Calculated properties

formula & space group & case & functional & remark & result \\
\hline
ScCu5 & P6/mmm & Pd on the Cu site (Pd(Cu)) (6-fold site), 3.33% Pd & r2SCAN & - & DOS within ~0.4 eV of E_F 0.522 states/eV per atom \\
ScSiSe3 & - & Tl on the Si site (Tl(Si)) in a sheet, 1 in 8 & r2SCAN & - & energy of substitution 2.1 eV \\
Sc2Cu3Al & P63/mmc & neutral Al-on-Sc antisite (Al(Sc)), 36-atom cell & r2SCAN & - & DOS within ~0.4 eV of E_F 0.608 states/eV per atom \\
WRh7 & Fm-3m & neutral Rh-on-W antisite (Rh(W)), 32-atom cell & mBEEF & - & DOS within ~0.4 eV of E_F 1.097 states/eV per atom \\
TiV2N & P4/nmm & neutral V-on-Ti antisite, 32-atom cell, from the pure elements & vdW-DF-cx & doubtful: it includes the strain energy of another functional's geometry & defect formation enthalpy ΔH_f 1.2 eV \\
Hf2TaSSe5 & - & sheet & HISS & doubtful & DOS within ~0.4 eV of E_F 0.270 states/eV per atom \\
ordered PtGe0.5Sn0.5 & Pmmn & - & PBEsol & - & bulk elastic modulus 156 GPa \\
BaPdO3 & C2/m & - & CHGNet 0.3.0 (machine-learned potential) & - & volume per atom 16 Å³ per atom \\
Tl2Sn2S3 & C2/c & neutral Sn vacancy (V(Sn)), 28-atom cell, from the pure elements & HSE06 & doubtful: it includes the strain energy of another functional's geometry & defect formation enthalpy ΔH_f 1.3 eV \\
BiCrS3 & P-1 & Pb on the Bi site (Pb(Bi)), 1 in 6 & rVV10 & - & net μ_spin per cell 17.04 Bohr magnetons; maximum site-projected spin moment 2.822 Bohr magnetons \\
V2WFe & Fm-3m & (110) surface plane, 8.3 Å film & r²SCAN+rVV10 & doubtful: a missing or small moment may come from starting with too little spin, or none & WF 4.9 eV \\
cubic Cs2NaAlF6 & Fm-3m & (110) surface plane, 9.1 Å film & PBEsol & - & surface energy per unit area 0.4 J m⁻² \\
PtPd8As2 & C2/m & (110) surface plane, 3.8 Å film & r2SCAN & - & WF 4.7 eV \\
BaSr4Au2O8 & I4/mmm & - & PBEsol & - & volume per atom 15 Å³ per atom \\
Pd2ZnIn2 & P4/mbm & (100) surface, 3.4 Å film & HSE06 & - & calculated band gap 0.0 eV \\
Fe3PtNi8 & P2/m & neutral Pt-on-Ni antisite (Pt(Ni)) (site 5 of 5), 24-atom cell, from the pure elements & HSE06 & doubtful: it includes the strain energy of another functional's geometry & defect formation enthalpy ΔH_f 0.2 eV \\